Sc₂PdAl₈ [P4/mmm, tetragonal] was studied in r2SCAN meta-GGA, where its colour CIELAB (L*) equals 81, its colour CIELAB (a*) equals -1, its colour CIELAB (b*) equals -3 and its colour CIELAB (C*) equals 3. NaZnHSe [R-3m, rhombohedral] was studied in HSE06 hybrid DFT, where its calculated least direct gap equals 3.29 eV and its calculated band gap with spin-orbit coupling equals 3.25 eV.